Calculated properties

r2SCAN+rVV10 gives triclinic GeTeSe [#1] a rms displacement along one axis at 0 K (Ge) of 0.045 Å, a rms displacement along one axis at 0 K (Te) of 0.045 Å and a rms displacement along one axis at 0 K (Se) of 0.051 Å.

DFT-r2SCAN gives TiAu2 [I4/mmm] a quadrupole coupling size (Au) of 137 MHz and a highest NQR line (Au) of 68.3 MHz.

r2SCAN + spin-orbit coupling gives Mn5Ge3B [P63/mcm] a magnetic anisotropy constant of -0.13 MJ/m³ and a magnetic anisotropy energy of -0.018 meV per magnetic atom.

r2SCAN+rVV10 gives monoclinic thallium mercury tin chloride (Tl2HgSnCl4) [#12] a field gradient's asymmetry (Tl) of 0.23, a field gradient Vzz (Hg) of -2.59 ×10²¹ V/m², a field gradient's asymmetry (Hg) of 0.73, a quadrupole coupling size (Hg) of 24.2 MHz and a highest NQR line (Hg) of 13.1 MHz.

GW (G₀W₀@r2SCAN) gives rhombohedral vanadium iron germanide (V2Fe3Ge2) [#160] a computed least direct gap of 0.68 eV, a computed band gap with spin-orbit coupling of 0.36 eV and a computed least direct gap with spin-orbit coupling of 0.68 eV.

r2SCAN+rVV10 predicts that monoclinic HgIn2IBr [#12] has a field gradient Vzz (Hg) of -5.48 ×10²¹ V/m², a field gradient's asymmetry (Hg) of 0.41, a quadrupole coupling size (Hg) of 51.3 MHz and a highest NQR line (Hg) of 26.4 MHz.

DFT-HSE06 predicts that a native Te interstitial in rhombohedral thallium lutetium telluride (TlLuTe2) [#166] (remark: further charges may be stable) has a transition level above valence band (0/-2) of 0.67 eV and a transition level below conduction band (0/-2) of 0.29 eV.

r2SCAN + spin-orbit coupling gives Li2TiV2S6 [C2/m] an orbital moments (spins along [−0.47 0 1], Ti) of -0.002 μB and an orbital moments (spins along [−0.47 0 1], V) of -0.026 μB.

DFT-r2SCAN gives tetragonal intermetallic Mg3AgIn12 [#123] a bulk over shear modulus of 8.38, a transverse sound speed of 0.91 km/s, a mean sound speed of 1.03 km/s and a Debye temperature of 107 K.

DFT-r2SCAN predicts that orthorhombic intermetallic ScIrGa [#62] has a quadrupole coupling size (Ir) of 529 MHz and a highest NQR line (Ir) of 278 MHz.

DFT-r2SCAN gives LaY2Pd [P4/mmm] a field gradient Vzz (Pd) of -1.47 ×10²¹ V/m², a field gradient's asymmetry (Pd) of 0.00, a quadrupole coupling size (Pd) of 23.4 MHz and a highest NQR line (Pd) of 7.03 MHz.

r2SCAN+rVV10 predicts that rhombohedral intermetallic SrCaNiGa [#160] has a shear modulus of 4.3 GPa, a Young's modulus of 12.1 GPa and a universal anisotropy index of 5.7.

DFT-r2SCAN gives HfTiPdAu [P4mm] a field gradient Vzz (Au) of -21.0 ×10²¹ V/m², a field gradient's asymmetry (Au) of 0.00, a quadrupole coupling size (Au) of 278 MHz and a highest NQR line (Au) of 139 MHz.

DFT-HSE06 gives orthorhombic chromium zirconium tantalum oxide (Cr2ZrTaO8) [#65] a computed band gap of 0.3 eV.

DFT-r2SCAN predicts that tetragonal intermetallic Ba5Pd2In [#140] has a field gradient Vzz (Pd) of -6.49 ×10²¹ V/m², a field gradient's asymmetry (Pd) of 0.26, a quadrupole coupling size (Pd) of 104 MHz, a highest NQR line (Pd) of 30.7 MHz, a field gradient Vzz (In) of -3.08 ×10²¹ V/m² and a field gradient's asymmetry (In) of 0.00.

r2SCAN+rVV10 predicts that SrCaSb2As2 [Pm] has a daylight through a 10 nm film of 36 %.